Calculated properties

ordered Ge0.5Si2.5N4 in Pm, no. 6 / PBEsol / V/N: 10.9 A^3/atom